Simulation summary

cubic perovskite BaMoO3 (Pm-3m), Na substituting for Ba, 7.14% Na by OFR2 => mean density of states in a window of roughly ±0.4 eV centred on E$_F$ 0.401 states/eV per atom
C15 NbCr2 (Fd-3m), Ga substituting for Cr, 1 in 16 by MACE-MPA-0 (machine-learned potential) => energy of substitution -0.50 eV
triclinic HMnCl$_3$ (P-1, no. 2), neutral V$_{\mathrm{Cl}}$ defect (site 2 of 3), pure-element reservoirs, 30-atom supercell by MACE-MPA-0 (machine-learned potential) (remark: not the ground state; doubtful: it includes the strain energy of another functional's geometry) => formation energy E$_f$ 2.96 eV
orthorhombic Ag$_3$PSe$_4$ (Pmn2$_1$, no. 31), Fe$_{\mathrm{Ag}}$ defect (site 2 of 2), substituted fraction x = 1/12 by RS-DDH (remark: doubtful) => computed widest gap in the density of states around E$_F$ 0.562 eV
monoclinic Sb$_3$AsSe$_6$ (P2$_1$/m, no. 11) by DFT (LDA) (remark: doubtful: it includes the strain energy of another functional's geometry) => ΔH$_f$ -0.16 eV/atom
orthorhombic Au$_2$Ca$_2$Ba (Cmc2$_1$, no. 36) by hybrid DFT (HSE06) (remark: doubtful) => mean density of states in a window of roughly ±0.2 eV centred on E$_F$ 0.594 states/eV per atom
rhombohedral ZnCuPt$_2$ (R-3m, no. 166), neutral V$_{\mathrm{Pt}}$ defect, 36 atoms per supercell by DFT (r2SCAN) => average outward displacement of the defect's nearest neighbors -0.061 Å, maximum atomic displacement in the host lattice 0.097 Å
MnFe4Co3 (R-3m), Li substituting for Mn, 1 in 4 by r²SCAN+rVV10 => mean density of states in a window of roughly ±0.4 eV centred on E$_F$ 0.460 states/eV per atom, spin polarization near E$_F$ -32.00 %, total magnetic moment per cell 73.14 μ_B, highest spin moment of any atom 3.224 μ_B
monoclinic CrTl$_2$AgCl$_6$ (C2/m, no. 12), Cd$_{\mathrm{Tl}}$ defect, substituted fraction x = 1/8 by hybrid DFT (HSE06) => computed widest gap in the density of states around E$_F$ 1.611 eV, computed highest occupied to lowest unoccupied eigenvalue gap 0.070 eV, total magnetic moment per cell 13 μ_B, highest spin moment of any atom 3.300 μ_B
tetragonal ordered In$_{0.6}$Ga$_{0.4}$Te(110) surface (I4/mmm, no. 139), 6.1-Å-thick slab by HSE12 (remark: doubtful: it includes the strain energy of another functional's geometry) => surface energy 0.11 J m-2
hexagonal Sn$_2$Ga$_3$PtCa$_3$(10-10) surface (P-62m, no. 189), 18.7-Å-thick slab by hybrid DFT (HSE06) => work function 3.40 eV
hexagonal AuSrP (P-6m2, no. 187), Ag$_{\mathrm{Sr}}$ defect (site 1 of 2), substituted fraction x = 1/12 by hybrid DFT (HSE06) (remark: doubtful: it includes the strain energy of another functional's geometry) => energy of substitution 3.23 eV
trigonal In$_3$PdCa$_3$Ge$_2$ (P31m, no. 157), As$_{\mathrm{Ge}}$ defect, substituted fraction x = 1/6 by DFT (r2SCAN) => cell length a 7.376 Å, lattice constant c 4.394 Å, average of the 9 shortest interatomic distances from the doping site 3.044 Å, change in cell volume per atom 0.086 %
orthorhombic Rh$_3$W(100) surface (Pmmn, no. 59), 6.5-Å-thick slab by HISS (remark: doubtful: it includes the strain energy of another functional's geometry) => surface energy 2.90 J m-2
cubic Ca$_4$H$_7$F (P-43m, no. 215) by DFT-PBEsol => Poisson's ratio from the Hill-averaged bulk and shear moduli 0.225, longitudinal wave velocity of the polycrystalline aggregate 6.953 km/s, speed of sound (shear waves, polycrystal) 4.143 km/s, Debye temperature derived from elastic moduli 581.1 K
tetragonal InIr$_2$Mg (P4/mmm, no. 123), neutral Mg$_{\mathrm{Ir}}$ defect, 32 atoms per supercell by DFT-PBEsol => mean density of states in a window of roughly ±0.4 eV centred on E$_F$ 0.311 states/eV per atom
cubic RaTe(110) surface (Fm-3m, no. 225), 12.6-Å-thick slab by hybrid DFT (HSE06) => E$_{vac}$ − E$_{CBM}$ 2.18 eV
orthorhombic ordered Mg$_{0.375}$Cd$_{0.375}$Zn$_{0.25}$O (Amm2, no. 38) by LC-ωPBE => computed widest gap in the density of states around E$_F$ 7.258 eV, computed highest occupied to lowest unoccupied eigenvalue gap 7.258 eV
VPt2Se4Te2 (C2/m), I substituting for Te, 1 in 6 by r²SCAN+D3(BJ) => cell length a 6.637 Å, lattice constant b 11.16 Å, lattice constant c 5.634 Å, average of the 3 shortest interatomic distances from the doping site 2.728 Å, change in cell volume per atom 2.465 %
hexagonal AlRuTi$_4$N$_2$(11-20) surface (P-6m2, no. 187), 5.9-Å-thick slab by r²SCAN+SOC => work function 3.44 eV
Ni, neutral H$_{\mathrm{i}}$ defect, 27 atoms per supercell by DFT (r2SCAN) => maximum atomic displacement in the host lattice 0.036 Å
Pt3S3TeSe2 (Cm) by DFT (LDA) => mean density of states in a window of roughly ±0.4 eV centred on E$_F$ 0.221 states/eV per atom
orthorhombic AlGaZr (Pnma, no. 62), neutral Zr$_{\mathrm{Ga}}$ defect, pure-element reservoirs, 24-atom supercell by DFT (LDA) (remark: doubtful: it includes the strain energy of another functional's geometry) => formation energy E$_f$ 2.74 eV
tetragonal MnSmSi(100) surface (P4/nmm, no. 129), 7.8-Å-thick slab by DFT-PBEsol => surface energy 1.44 J m-2